Q: What does PBEsol give for substitutional C (on Si) at the (113) twin interface in Strukturbericht C54 TiSi2 (1.4 solute atoms nm⁻², cell setting with a shortest and c longest) (remark: not checked against measurements)?
A: The segregation energy from the same sort of site in bulk TiSi2 (negative if bound) (most stable site) is -1.90 eV.